V_O filled by one H in amorphous In-Sb-O, In:Sb = 5:1, per-site values, averaged / HISS (remark: a learned potential made the glass; not checked against measurements) / reaction energy per H of filling the vacancy from H2 gas (negative if favourable) (charge 0 when empty and +1 when filled, Fermi level at the conduction band minimum): -0.13 eV / reaction energy per H of filling the vacancy from H2 gas (negative if favourable) (charge +2 when empty and +1 when filled, Fermi level at the conduction band minimum): -0.30 eV
an O vacancy holding one H in amorphous In-Ti oxide (In:Ti = 5:1), mean over sites / r2SCAN (remark: a learned potential made the glass; not checked against measurements) / reaction energy per H of filling the vacancy from H2 gas (negative if favourable) (charge 0 when empty and +1 when filled, Fermi level at the conduction band minimum): -0.60 eV / reaction energy per H of filling the vacancy from H2 gas (negative if favourable) (charge +2 when empty and +1 when filled, Fermi level at the conduction band minimum): -0.21 eV
V_O filled by one H in amorphous In-Y-O, In:Y = 5:1, per-site values, averaged / DD-PBE0 (remark: a learned potential made the glass; not checked against measurements) / reaction energy per H of filling the vacancy from H2 gas (negative if favourable) (charge 0 when empty and +1 when filled, Fermi level at the conduction band minimum): -0.09 eV / reaction energy per H of filling the vacancy from H2 gas (negative if favourable) (charge +2 when empty and +1 when filled, Fermi level at the conduction band minimum): -0.42 eV